DFT results

tin sesquiselenide (Pnma, orthorhombic); GGA-PBEsol; B_0 30 GPa